Calculated properties

* α-quartz SiO2 (P3_221), C–Sn defect pair (C_{O}–Sn_{Si}), ground-state structure at each charge state q: hybrid DFT (HSE06) (remark: the spin is unsure; its two charges lie on unlike sites or axes; not checked against measurements) transition level ε(0/-1) measured from the VBM 4.49 eV, shift per unit pressure of the (0/-1) defect level measured from the valence band edge, E_T − E_V 15 meV/GPa, d(E_C − E_T)/dp, 0/-1 level 90 meV/GPa
* the reaction Co(iPr-amd)2* → Co(CH3CH(CH2)NC(CH3)NCH(CH3)CH3)(iPr-amd)* + H* on Co/Si-terminated CoSi(100) precovered with 0.6 iPr-amd per nm², 1.56 nm² cell, iPr-amd: N,N'-diisopropylacetamidinate: optB88-vdW//rev-vdW-DF2 (remark: the same calculation in rev-vdW-DF2 missed its lab check on clean surfaces' barriers; the barrier may be far too high, as the path may not begin at the reactant's lowest pose) TS energy vs. gas-phase reactant -1.67 eV
* β-Si3N4(0001) with respective NH2 and NH surface densities of 6.0 and 6.0 nm⁻², reaction N-H* + InCp → N-In* + CpH (first ligand exchange), 1.50 nm² surface cell: rev-vdW-DF2//r2SCAN+rVV10 (remark: r2SCAN+rVV10 missed its lab check on barriers) ΔE‡ relative to the adsorbed reactants 1.12 eV, TS energy relative to isolated reactants 0.74 eV, reverse energy barrier from the product state before desorption 0.25 eV, overall barrier height including desorption, max(E_j − E_i) over all states i and later states j 1.27 eV
* As dangling bond (backed by one As, one Ga and one In) with added SH near the interface of Al2O3 on As-terminated In0.5Ga0.5As(001), 1.3 Å deep in In0.5Ga0.5As, measured from interface 2, its As-terminated (001) bottom face adjoining Al2O3: DFT (r2SCAN) (remark: one site in one model; one charge is only metastable; a lower structure may be missing; the passivant doesn't stay bonded at the defect; the defect moves or rebonds away from this site; its depth differs with its charge; the same calculation in HSE06 missed its lab check) trap energy E_T − E_V for the -1/-2 transition, with respect to the In0.5Ga0.5As valence band 0.29 eV
* Rh (Fm-3m), kink in a ledge lying along [011] on the (100) surface plane, derived from the unreconstructed high-index (11 -2 1) face with one kink every 8.0 Å and 9.8 Å wide terraces: r2SCAN+rVV10 on rescaled PBEsol geometries (remark: this method missed its lab check; not converged with the slab's thickness or the k-mesh) E_kink 211 meV, average thermal kink spacing estimated at 25 °C for non-interacting kinks 480 nm, average thermal kink spacing estimated at 200 °C for non-interacting kinks 24 nm, average thermal kink spacing estimated at 400 °C for non-interacting kinks 5.3 nm
* isolated neutral Ru–Tl atom pair, lowest state found, impact parameter b = 0, vs. E_cm: scalar-relativistic CCSD(T) (remark: not checked against measurements; lacks spin-orbit coupling, which matters here; less sure, as one determinant describes the pair poorly) r_min at 10 eV 1.775 Å, r_min at 30 eV 1.535 Å
* the reaction Hf(CH3)2Cp2* + H* → Hf(CH3)2(Cp)* + CpH* on Si-terminated HfSi(210) (axes b < c < a): harmonic transition-state theory on RPBE//rev-vdW-DF2 (remark: only an estimate, as no saddle converged) log10 of the site-normalized forward rate constant in s⁻¹ at unit coverages, 200 °C -5.2, log10 of the site-normalized forward rate constant in s⁻¹ at unit coverages, 300 °C -2.1, log10 of the site-normalized forward rate constant in s⁻¹ at unit coverages, 400 °C 0.1, log10 of the reverse rate constant in s⁻¹ at 300 °C, per site at unit coverages 2.1
* TaCl5 adsorbed on bare wurtzite-phase ZnO(10-10), molecular adsorption, coverage 0.75 nm⁻²: r2SCAN+rVV10 (remark: not checked against measurements; at best metastable, as a reacted form is lower in r2SCAN+rVV10; a bond of the surface opens) binding energy to the surface (negative if bound) -3.95 eV
* hydroxylated m-HfO2(-111) with 2.3 terminal OH, 2.3 bridging OH and 2.3 H2O per nm², Br atom (bonded to Hf of the surface; accepting 2 H bonds from O) of reacted HBr (split into Br (on Hf) and H (on O)), at a coverage of 0.76/nm²: r2SCAN ΔSCF on r2SCAN+rVV10 geometries (remark: its lab check passed, but had no case like this; other products may be lower) binding energy E_b of the bromine 3d5/2 level with respect to the vacuum level of the surface without adsorbates (calibrated to one measured line) 73.30 eV
* MgAl2O4 spinel, Ir substitutional on Mg: DD-RSH-CAM (remark: a further charge may be stable) most positive stable charge state 3 e, lower limit of the stable charge states -3 e
* zinc-blende InP (F-43m), Si–vacancy defect pair (Si_{In}–V_{P}), charge +1, spin 1/2, about Cs symmetry, nucleus: In with 3 P at 2.59 to 2.67 Å and 1 In at 3.22 Å, 4.13 Å from the atom with the most spin, mean of 2 alike: r2SCAN on HSE06 geometries (remark: the isotropic part lacks core polarization; in a test radical the isotropic part was over 25% off the all-electron value) Fermi contact hyperfine parameter a of ¹¹⁵In 247 MHz, b(¹¹⁵In) (A∥ = a + 2b) 7.89 MHz
* TiN(001)/a-ZrO2/TiN(001) stack with 5.2 extra O atoms per nm², N atom (bonded to 5 Ti at 2.06 to 2.15 Å; 3.1 Å from the defect's centre; in the electrode's outer plane) at N on O's site (2.0 Å into the amorphous ZrO2 from the electrode's outer plane) in a stack: PBEsol ΔSCF on r2SCAN geometries (remark: atoms' shifts narrowly missed their lab check; one small model of the interface) Fermi-level-referenced N 1s binding energy (calibrated with one measured line) 396.60 eV, N 1s core-level shift relative to the mean binding energy inside the defect-free electrode -0.89 eV, initial-state (IS) core-level shift ΔE_IS of N 1s, with the mean binding energy inside the electrode of the defect-free system taken as zero -0.83 eV, final-state contribution to the N 1s core-level shift relative to the mean line inside the electrode without the defect -0.06 eV
* amorphous Ga-Zn-O with Ga:Zn = 1:1, Zn atom (bonded to 5 O at 1.90 to 2.40 Å), quenched sample no. 5, free of defects: DFT (r2SCAN) (remark: such values missed their lab check; a learned potential made the glass) C_Q(⁶⁷Zn) 27.6 MHz, EFG asymmetry parameter η 0.26
* wurtzite AlN, Ru substitutional on Al, charge 0, spin 1/2, about C1 symmetry, nucleus: Al with 4 N at 1.88 to 1.90 Å, 3.13 Å from the atom with the most spin: hybrid DFT (HSE06) (remark: the isotropic part lacks core polarization) principal ²⁷Al hyperfine coupling of smallest magnitude 7.51 MHz, principal ²⁷Al hyperfine coupling of second-largest magnitude 7.61 MHz, largest-magnitude principal value of the ²⁷Al hyperfine tensor 10.1 MHz
* the reaction SiH3OC(CH3)(CHC(CH3)(O))* → SiH2OC(CH3)(CHC(CH3)(O))* + H* on Ni/Si-terminated NiSi(010) (axes b < a < c): RPBE//rev-vdW-DF2 (remark: not checked against measurements; a lower, chelated state may have been missed) ΔE of reaction with adsorbates at infinite separation -0.69 eV
* V_O in a-In-W-Zn-O (In:W:Zn = 3:1:2), site mean, E_F set to the CBM, μ = ½E(O2): HSE06 (relaxed in HSE06) (remark: a learned potential made the glass; not checked against measurements; single trapped electrons weren't searched, and may be lower in hybrids; some of its traps are shallow in r2SCAN, and may ionise in a larger cell; at some sites another trap is over 1 eV lower) energy of formation for charge state 0 3.36 eV
* MoS2, struck S lattice atom, 2H phase, Mo coordination 3, 150 atoms, 0 K, r2SCAN+rVV10 a and c, Miller-Bravais recoil direction [-0.18 -0.82 1 0.12], 50° from the nearest bond, impact parameter 0.8 Å relative to the Mo atom 3.9 Å ahead: r2SCAN molecular dynamics highest kinetic energy reached by any atom except the primary knock-on atom after a recoil of 6.91 eV 1.2 eV, highest kinetic energy reached by any atom except the primary knock-on atom after a recoil of 9.95 eV 1.1 eV, highest kinetic energy reached by any atom except the primary knock-on atom after a recoil of 11.9 eV 1.1 eV, highest kinetic energy reached by any atom except the primary knock-on atom after a recoil of 14.3 eV 2.3 eV, highest kinetic energy reached by any atom except the primary knock-on atom after a recoil of 17.2 eV 2.0 eV, highest kinetic energy reached by any atom except the primary knock-on atom after a recoil of 20.6 eV 2.7 eV
* corundum (Al2O3), Zn–vacancy defect pair (Zn_{Al}–V_{O}), charge +2, spin 1/2, about C1 symmetry, nucleus: Zn with 5 O at 1.90 to 2.01 Å, part of the defect, 2.0 Å from the atom with the most spin: DD-PBE0 on HSE06 geometries (remark: the isotropic part lacks core polarization) ⁶⁷Zn isotropic hyperfine interaction A_iso -125 MHz, ⁶⁷Zn anisotropic hyperfine constant b (A∥ = a + 2b) -19.8 MHz
* the reaction MoCp2Cl2* → Mo(cyclo[CCHCHCHCH])CpCl2* + H* on Mo(110) precovered with 9.1 NH per nm², 1.75 nm² cell: RPBE//rev-vdW-DF2 (remark: the layer has a lower arrangement that the search missed; the layer rearranges into a higher form than its reference, and a lower one may exist; the barrier may be too low, as DFT didn't follow the whole path; any barrier to entering the layer is left out) TS energy vs. gas-phase reactant 1.98 eV
* fluorinated (111) face of bixbyite-structured Y2O3 carrying 3.1 bridging fluorine atoms per square nanometer, Mo atom (in ClMoO2; bonded to 2 O and Cl, and to O of the surface) of reacted MoO2Cl2 (split into ClMoO2 (on O and Y) and Cl (on Y)), at a coverage of 0.52/nm²: PBEsol ΔSCF on r2SCAN+rVV10 geometries (remark: its lab check passed, but had no case like this; its calibration, in a metal, may not carry over; other products may be lower; less sure, as electrons probably drifted into a level that the hole pulls down; functionals disagree widely; less sure for a transition metal in a compound) binding energy E_b of the molybdenum 3d5/2 level with respect to the vacuum level of the surface without adsorbates (calibrated to one measured line) 236.93 eV
* 3C-SiC (F-43m), Mg on Si's site, 3C polytype, charge +1, spin 3/2, about Td symmetry, nucleus: Si with 4 C at 1.86 to 1.89 Å, 1.86 Å from the atom with the most spin, mean of 12 alike: r2SCAN on HSE06 geometries ∫(ρ↑ − ρ↓) dV over the atom's Voronoi cell 0.002 electrons
* joint attack of aqueous HF and H3O⁺ on cluster-modeled low-k organosilicate (Si(OSiH3)2(CH3)-OSiH3) with Si-O bond rupture, explicit solvation +3 H2O, 1 M etchant, components pre-bound, second alternative to the lowest path located, associative (addition first): ωB97M-V/C-PCM//B3LYP-D4 (remark: this method missed its lab check) effective activation Gibbs energy at 25 °C (maximum rise above the lowest preceding minimum, reactants included) 99.5 kJ mol⁻¹
* otherwise clean Si(001)-2×1 with a top layer of Ge, band of the scissor of SiH2 bonded to two Ge (one mode per cell) at the reacting site before the step SiH2* → SiH* + H* (bridging neighbouring atoms of two dimers in one row (Ge and Ge)), 2.4 nm² supercell: DFT (PBEsol) (remark: not checked against measurements) infrared intensity per cell for polarization perpendicular to the surface 39 km/mol
* amorphous In-Zn-O with In:Zn = 5:1, O atom (bonded to 3 In and 1 Zn; 2.91 Å from the defect) at an O vacancy (charge +2; the missing O was bonded to 3 In; nearest metals In at 2.3 Å, In at 2.5 Å, In at 3.0 Å, In at 3.6 Å and In at 3.7 Å): DFT (r2SCAN) (remark: such values missed their lab check; a learned potential made the glass; includes a lasting rearrangement of the glass; the sign means little, as η is near 1) electric quadrupole coupling constant C_Q of the O-17 nucleus -2.07 MHz, EFG asymmetry parameter η 0.92